Simulation summary

compound, space group, theory, remark, result
I-Cu2WS4, -, r2SCAN+rVV10, without LO-TO splitting, highest Γ-point phonon frequency 462 1/cm
trigonal ZrSiNbN3, "P3m1, trigonal", hybrid DFT (HSE06), -, lowest zone-center optical phonon frequency (negative if imaginary) 155.6 1/cm
tetragonal ordered WNbGe0.5Si3.5, "P4mm, tetragonal", PET-MAD-S 1.6 (machine-learned potential), -, mean atomic volume 14 Å³ per atom
tetragonal InSbS4, "I-4, tetragonal", DFT (PBEsol), -, Debye temperature from elastic wave velocities 158.8 K
ZrMo2S8, P-3m1, r2SCAN+D3(BJ), -, electron effective mass m* 0.71 m0
Sn2ZrS4Se2, P3m1, r2SCAN+D3(BJ), -, mass per unit volume 4.754 g/cc; average nearest-neighbor distance ⟨d_NN⟩ 2.600 angstrom; unit-cell parameter a 3.710 angstrom; lattice constant c 18.02 angstrom; average of the 6 shortest interatomic distances from the Sn site 2.608 angstrom
tetragonal HfTa3P2, "I4mm, tetragonal", DFT (r2SCAN), -, DOS within ~0.2 eV of E_F 0.502 states/eV per atom; isotropically averaged Drude plasma energy 4.544 eV; in-plane Drude plasma frequency 4.512 eV; free-carrier plasma energy in the c direction 4.608 eV; direction-averaged ρλ 12.87 10⁻¹⁶ Ω m²; (ρλ)_ab 13.22 10⁻¹⁶ Ω m²
quaternary Heusler MnCoNiSn, "F-43m, cubic", DFT (LDA), -, DOS within ~0.2 eV of E_F 0.938 states/eV per atom; mean Fermi velocity ⟨v_F⟩ 3.071 10⁵ m/s; spin polarization around the Fermi energy -43.02 %; maximum local spin moment 3.295 μ_B